First-principles data

We ran DFT (PBEsol) on Mg3SnTe4 (R-3m) and found that its E_f is -0.7 eV/atom.
We ran GAM on ZrVC (P21/m) and found that its E_f is 0.0 eV/atom.
We ran hybrid DFT (HSE06) on NbCr3 (Immm) and found that its E_f is 0.9 eV/atom.
We ran DFT (LDA) on K3In2I5 (I4/mmm) (remark: doubtful: it includes the strain energy of another functional's geometry) and found that its E_f is -1.3 eV/atom.
When AgScTe2 (P-4m2) is calculated with PET-OMat-S (machine-learned potential), the E_f is -0.7 eV/atom.
We ran hybrid DFT (HSE06) on AgIn2 (P4/mmm) (remark: doubtful: it includes the strain energy of another functional's geometry) and found that its E_f is 0.0 eV/atom.
When ordered Hf0.75Zr0.25Se2 (P-3m1) is calculated with r2SCAN+rVV10, the E_f is -1.6 eV/atom.
We ran MS-B86bl on chalcopyrite MgSiP2 and found that its E_f is -0.5 eV/atom.
When Au2ZrAl (P4/mmm) is calculated with r2SCAN+D3(BJ), the E_f is -0.5 eV/atom.
When ordered CoSn1.5Si0.5 (Pn-3m) is calculated with DFT (r2SCAN), the E_f is 0.1 eV/atom.
We ran vdW-DF-cx on MgIn2P2 (R-3m) (remark: doubtful: it includes the strain energy of another functional's geometry) and found that its E_f is -0.3 eV/atom.
When MoRh6Sn (P4/mmm) is calculated with DFT (r2SCAN), the E_f is -0.3 eV/atom.
We ran DFT (PBEsol) on WPt2Cu (Pmmm) and found that its E_f is -0.2 eV/atom.
We ran BEEF-vdW on TaBSe (R-3m) and found that its E_f is -0.8 eV/atom.
When KNaLi2Te2 (P4mm) is calculated with PET-MAD-S 1.6 (machine-learned potential), the E_f is -1.2 eV/atom.
We ran DFT (r2SCAN) on NaAsCO (R-3) and found that its E_f is -0.2 eV/atom.
We ran PET-OMAD-S (machine-learned potential) on InGa2AlN2P2 (Pm) and found that its E_f is -0.3 eV/atom.
We ran DFT (LDA) on NaCa2PO (P4/mmm) and found that its E_f is -1.9 eV/atom.
We ran TM on Pt2GeO6 (C2/m) (remark: doubtful: it includes the strain energy of another functional's geometry) and found that its E_f is -0.9 eV/atom.
We ran DFT (LDA) on Al3P2As (Pmn21) (remark: doubtful: it includes the strain energy of another functional's geometry) and found that its E_f is -0.6 eV/atom.
We ran PET-OMat-S (machine-learned potential) on ScIn2N3 (Imm2) and found that its E_f is -0.5 eV/atom.
We ran PET-OMat-S (machine-learned potential) on MgZrRuRh (P4mm) and found that its E_f is -0.6 eV/atom.
We ran LAK on Cd2TiSe2S2 (Fmm2) and found that its E_f is -1.0 eV/atom.
We ran rev-vdW-DF2 on LiSeAsS (Pm) and found that its E_f is -0.7 eV/atom.